Calculations on Zr$_{2}$TaVGe$_{2}$ [Immm] with MS-PBEl yield a density of states within about 0.4 eV of the Fermi level of 0.547 states/eV per atom.

With r²SCAN, we obtain for TmSeO3Cl [Pnma] a largest spin moment on one atom of 1.897 μB.

With rev-vdW-DF2, we obtain for Pb$_{5}$S$_{3}$Se$_{2}$ (110) [I4/mmm] (12.0 Å film) an electron affinity of 3.3 eV.

With PET-OMat-S (machine-learned potential), we obtain for neutral S$_{Te}$ in Pt$_{2}$S$_{2}$SeTe [P2/m] (24-atom cell, from the pure elements) (remark: doubtful: it includes the strain energy of another functional's geometry) a formation energy of -0.2 eV.

With rev-vdW-DF2, we obtain for AsSeCl [P3m1] a hole mass (harmonic mean over directions) of 0.784 m_e, a shear modulus (Hill average) of 18.35 GPa, a Young's modulus (Hill average) of 45.86 GPa, an elastic constant C11 of 85.72 GPa and an elastic constant C12 of 23.29 GPa.

With GGA-PBEsol, we obtain for TiNb (001) [P4/nmm] (6.4 Å film) a work function of 3.4 eV.

Calculations on Nb$_{5}$Ge (010) [Cmmm] (13.5 Å film) with vdW-DF yield a work function of 4.2 eV.

With GGA-PBEsol, we obtain for Zn$_{Pd}$ in PdAl$_{5}$ [I4/mcm] (1 in 8) (remark: doubtful) a substitution energy of 2.5 eV.